Simulation summary

According to rev-vdW-DF2, the reaction HCOOH* → HCO* + OH* on Mo(110) precovered with 1.1 PhMe per nm² (1.75 nm² cell) (remark: this method missed its lab check on clean surfaces' barriers; any barrier to entering the layer is left out) has an E_TS relative to the gas-phase reactant of -1.36 eV.